DFT results

## K2CeScTe4 (P2/m)
r2SCAN+rVV10 results
field gradient Vzz (Sc): 0.46 ×10²¹ V/m²
field gradient's asymmetry (Sc): 0.72
quadrupole coupling size (Sc): 2.43 MHz
highest NQR line (Sc): 0.492 MHz

## TiNbAu6 (C2/m)
r²SCAN results
field gradient Vzz (Ti): 3.32 ×10²¹ V/m²
field gradient's asymmetry (Ti): 0.04
quadrupole coupling size (Ti): 19.8 MHz
highest NQR line (Ti): 4.25 MHz
field gradient Vzz (Nb): 6.74 ×10²¹ V/m²
field gradient's asymmetry (Nb): 0.08

## NaLaMgWO6 (C2/m)
r²SCAN results
field gradient Vzz (W): 8.97 ×10²¹ V/m²
field gradient's asymmetry (W): 0.13

## Li2Ti2Ir2GaSi (P-4m2)
r²SCAN results
field gradient Vzz (Li): 0.00 ×10²¹ V/m²
field gradient Vzz (Ga): -0.40 ×10²¹ V/m²
field gradient's asymmetry (Ga): 0.00
quadrupole coupling size (Ga): 1.67 MHz
highest NQR line (Ga): 0.836 MHz
field gradient Vzz (Si): 0.18 ×10²¹ V/m²

## Zr5Cr (C2/m)
r²SCAN results
field gradient Vzz (Cr): 0.68 ×10²¹ V/m²
field gradient's asymmetry (Cr): 0.58
quadrupole coupling size (Cr): 2.48 MHz
highest NQR line (Cr): 1.31 MHz

## Ti3NbMn (C2/m)
r²SCAN results
field gradient Vzz (Nb): 7.29 ×10²¹ V/m²
field gradient's asymmetry (Nb): 0.28
quadrupole coupling size (Nb): 56.4 MHz
highest NQR line (Nb): 9.35 MHz

## Ag2In2Ga (C2/m)
r²SCAN results
field gradient Vzz (Ga): -8.01 ×10²¹ V/m²
field gradient's asymmetry (Ga): 0.79
quadrupole coupling size (Ga): 33.1 MHz
highest NQR line (Ga): 18.2 MHz

## Tl3LaCe2Se6 (C2/m)
r2SCAN+rVV10 results
field gradient Vzz (La): 3.87 ×10²¹ V/m²
field gradient's asymmetry (La): 0.06
quadrupole coupling size (La): 19.3 MHz
highest NQR line (La): 4.13 MHz

## ScTi2Pd2In3 (Amm2)
r²SCAN results
field gradient Vzz (Sc): 2.76 ×10²¹ V/m²
field gradient's asymmetry (Sc): 0.54
quadrupole coupling size (Sc): 14.7 MHz
highest NQR line (Sc): 3.05 MHz
field gradient Vzz (Ti): 3.30 ×10²¹ V/m²
field gradient's asymmetry (Ti): 0.54

## GdThAu2 (Pmn21)
r²SCAN results
field gradient Vzz (Gd): 7.65 ×10²¹ V/m²
field gradient's asymmetry (Gd): 0.42
quadrupole coupling size (Gd): 235 MHz
highest NQR line (Gd): 121 MHz
field gradient Vzz (Th): 20.7 ×10²¹ V/m²
field gradient's asymmetry (Th): 0.12

## KMgSbTe3 (P21/m)
r2SCAN+rVV10 results
field gradient Vzz (K): -0.38 ×10²¹ V/m²
field gradient's asymmetry (K): 0.98
quadrupole coupling size (K): 0.552 MHz
highest NQR line (K): 0.317 MHz
field gradient Vzz (Mg): 0.39 ×10²¹ V/m²
field gradient's asymmetry (Mg): 0.94

## TlPdBr3 (C2/c)
r2SCAN+rVV10 results
field gradient Vzz (Tl): 9.78 ×10²¹ V/m²
field gradient's asymmetry (Tl): 0.58

## CuAu6In (P4/mmm)
r²SCAN results
field gradient Vzz (Cu): 0.39 ×10²¹ V/m²
field gradient's asymmetry (Cu): 0.00
quadrupole coupling size (Cu): 2.10 MHz
highest NQR line (Cu): 1.05 MHz
field gradient Vzz (In): 0.51 ×10²¹ V/m²
field gradient's asymmetry (In): 0.00

## BaLaAgTe2Se (Cmcm)
r2SCAN+rVV10 results
field gradient Vzz (La): -2.59 ×10²¹ V/m²
field gradient's asymmetry (La): 0.61
quadrupole coupling size (La): 12.9 MHz
highest NQR line (La): 2.66 MHz
field gradient Vzz (Te): 15.8 ×10²¹ V/m²
field gradient's asymmetry (Te): 0.11

## hexagonal yttrium oxide sulfide (P-3m1)
r²SCAN results
field gradient Vzz (Y): 1.15 ×10²¹ V/m²
field gradient's asymmetry (Y): 0.00
field gradient Vzz (O): -1.59 ×10²¹ V/m²
field gradient's asymmetry (O): 0.00
quadrupole coupling size (O): 0.986 MHz
highest NQR line (O): 0.296 MHz

## Sr3Ni2Si3 (Cmcm)
r²SCAN results
field gradient Vzz (Ni): -2.45 ×10²¹ V/m²
field gradient's asymmetry (Ni): 0.65
quadrupole coupling size (Ni): 9.61 MHz
highest NQR line (Ni): 5.13 MHz

## HfZr2C3 (P-3m1)
r²SCAN results
field gradient Vzz (Hf): 0.40 ×10²¹ V/m²
field gradient's asymmetry (Hf): 0.00
quadrupole coupling size (Hf): 32.7 MHz
highest NQR line (Hf): 7.01 MHz
field gradient Vzz (Zr): -0.09 ×10²¹ V/m²
field gradient's asymmetry (Zr): 0.00

## Hf6GeBi2 (P-62m)
r²SCAN results
field gradient Vzz (Ge): -7.54 ×10²¹ V/m²
field gradient's asymmetry (Ge): 0.00
quadrupole coupling size (Ge): 35.7 MHz
highest NQR line (Ge): 5.96 MHz
field gradient Vzz (Bi): 3.93 ×10²¹ V/m²
field gradient's asymmetry (Bi): 0.00

## Mg2TiCo5B2 (P4/mbm)
r²SCAN results
field gradient Vzz (Mg): 0.40 ×10²¹ V/m²
field gradient's asymmetry (Mg): 0.47
quadrupole coupling size (Mg): 1.94 MHz
highest NQR line (Mg): 0.561 MHz
field gradient Vzz (Ti): -2.01 ×10²¹ V/m²
field gradient's asymmetry (Ti): 0.00

## Sr2CrO5 (C2/m)
r²SCAN results
field gradient Vzz (Cr): -1.43 ×10²¹ V/m²
field gradient's asymmetry (Cr): 0.08
quadrupole coupling size (Cr): 5.19 MHz
highest NQR line (Cr): 2.60 MHz

## Y3HfNi8 (R3m)
r²SCAN results
field gradient Vzz (Hf): 1.06 ×10²¹ V/m²
field gradient's asymmetry (Hf): 0.00
quadrupole coupling size (Hf): 86.3 MHz
highest NQR line (Hf): 18.5 MHz

## LuNiB4 (Pbam)
r²SCAN results
field gradient Vzz (Lu): 2.22 ×10²¹ V/m²
field gradient's asymmetry (Lu): 0.77
quadrupole coupling size (Lu): 187 MHz
highest NQR line (Lu): 37.6 MHz
field gradient Vzz (Ni): 3.14 ×10²¹ V/m²
field gradient's asymmetry (Ni): 0.26

## AgCoIO6 (C2)
r²SCAN results
field gradient Vzz (I): 5.43 ×10²¹ V/m²
field gradient's asymmetry (I): 0.84
quadrupole coupling size (I): 90.3 MHz
highest NQR line (I): 24.5 MHz

## Ba6Sr2RhAu (Fm-3m)
r²SCAN results
field gradient Vzz (Au): 0.00 ×10²¹ V/m²

## Sr3CoNbO7 (Cm)
r2SCAN+U results
field gradient Vzz (Co): 19.3 ×10²¹ V/m²
field gradient's asymmetry (Co): 0.28
quadrupole coupling size (Co): 196 MHz
highest NQR line (Co): 41.6 MHz
field gradient Vzz (Nb): -6.46 ×10²¹ V/m²
field gradient's asymmetry (Nb): 0.66

## ScIn (P4/mmm)
r²SCAN results
field gradient Vzz (Sc): 1.19 ×10²¹ V/m²
field gradient's asymmetry (Sc): 0.00
quadrupole coupling size (Sc): 6.33 MHz
highest NQR line (Sc): 1.36 MHz
field gradient Vzz (In): -13.5 ×10²¹ V/m²
field gradient's asymmetry (In): 0.00

## C9H19BN4O5 (Cc)
r2SCAN+rVV10 results
field gradient Vzz (B): -0.37 ×10²¹ V/m²
field gradient's asymmetry (B): 0.38
quadrupole coupling size (B): 0.368 MHz
highest NQR line (B): 0.188 MHz

## Cu4GeP8 (I41/a)
r²SCAN results
field gradient Vzz (Cu): 3.89 ×10²¹ V/m²
field gradient's asymmetry (Cu): 0.27
quadrupole coupling size (Cu): 20.7 MHz
highest NQR line (Cu): 10.5 MHz
field gradient Vzz (Ge): -0.15 ×10²¹ V/m²
field gradient's asymmetry (Ge): 0.00

## YMgSn (I4/mmm)
r²SCAN results
field gradient Vzz (Y): 1.81 ×10²¹ V/m²
field gradient's asymmetry (Y): 0.00
field gradient Vzz (Mg): 0.44 ×10²¹ V/m²
field gradient's asymmetry (Mg): 0.35
quadrupole coupling size (Mg): 2.10 MHz
highest NQR line (Mg): 0.615 MHz

## CrF5 (Pnma)
r2SCAN+U+rVV10 results
field gradient Vzz (Cr): 5.02 ×10²¹ V/m²
field gradient's asymmetry (Cr): 0.37
quadrupole coupling size (Cr): 18.2 MHz
highest NQR line (Cr): 9.31 MHz

## AgCO2N6 (P2/c)
r²SCAN results
field gradient Vzz (C): -1.15 ×10²¹ V/m²
field gradient's asymmetry (C): 0.62

## K4Pa3NbO12 (Im-3m)
r²SCAN results
field gradient Vzz (Nb): 0.00 ×10²¹ V/m²